Computed values

4H-PbI2 in P63mc | r²SCAN+rVV10 | binding energy of the lowest excitonic state corrected for screening by lattice polarisation 0.0586 eV | ground-state exciton radius with lattice screening 12.1 Å | phonon energy ħω below which 90% of the lattice screening arises 15 meV | phonon-screening-induced relative reduction in E_b of the lowest exciton 49 % | ratio E_b/ħω_ph for the direct exciton and the highest-frequency polar phonons 3.85
kesterite copper cadmium germanium sulfide in I4̄ | r²SCAN | binding energy of the lowest excitonic state corrected for screening by lattice polarisation 0.0120 eV | ground-state exciton radius with lattice screening 53.3 Å | phonon-screening-induced relative reduction in E_b of the lowest exciton 36 % | phonon energy ħω below which 90% of the lattice screening arises 46 meV